At the r²SCAN level, Ir$_2$PtAl$_3$ (space group P4/mmm) shows a N(E) within ~0.2 eV of E$_F$ of 0.196 states/eV per atom, a Hill-averaged shear modulus G$_H$ of 99.95 GPa, a Hill-averaged Young's modulus of 262.3 GPa, an elastic constant C$_{11}$ of 418.2 GPa, an elastic constant C$_{12}$ of 115.1 GPa and an elastic constant C$_{13}$ of 193.8 GPa. According to r²SCAN, CaBi$_2$O$_6$ (space group P$\bar{3}$1m) (+0.5% biaxial strain in the (10-10) plane) has an energy difference ΔE with respect to the unstrained lattice of 0.190 meV/atom and a mean in-plane stress (negative in compression) of 0.673 GPa.